Calculated properties

compound, symmetry, case, method, remark, ²⁹Si isotropic hf coupling (Axx + Ayy + Azz)/3 [MHz], axial spin-dipolar term b of the ²⁹Si A-tensor (A∥ = a_iso + 2b) [MHz]
diamond cubic Si, Fd-3m, "defect pair of interstitial C and interstitial N, charge 0, spin 1/2, about Cs symmetry, nucleus: Si with 4 Si at 2.33 to 2.36 Å, 5.14 Å from the atom with the most spin, mean of 2 alike", DFT-HSE06, the isotropic part lacks core polarization, -14.5, -1.84
beta-Si3N4, -, "As at the Si position, charge -2, spin 1/2, about C1 symmetry, nucleus: Si with 4 N at 1.64 to 1.78 Å, 3.54 Å from the atom with the most spin", DD-PBE0 on HSE06 geometries, this charge is never the stable one; the isotropic part lacks core polarization, 3.90, -1.82
quartz (SiO2), P3_221, "defect pair of Al at the Si position and Al at the Si position, charge -1, spin 1/2, about C1 symmetry, nucleus: Si with 4 O at 1.58 to 1.63 Å, 3.59 Å from the atom with the most spin", r2SCAN on HSE06 geometries, the isotropic part lacks core polarization, 3.26, -0.43
4H-SiC, -, "defect pair of Al at the Si position and interstitial H, 4H polytype, charge -1, spin 1/2, on the quasi-cubic site of Si, about Cs symmetry, nucleus: Si with 4 C at 1.87 to 1.91 Å and 1 H at 1.94 Å, 1.94 Å from the atom with the most spin, mean of 2 alike", DFT-HSE06, this charge is never the stable one; the isotropic part lacks core polarization, -30.8, 0.56
sinoite (Si2N2O), -, "P at the Si position, charge -2, spin 1/2, about C1 symmetry, nucleus: Si with 1 O at 1.62 Å and 3 N at 1.72 to 1.74 Å, 2.74 Å from the atom with the most spin", DFT-HSE06, this charge is never the stable one; the isotropic part lacks core polarization, -10.4, -0.83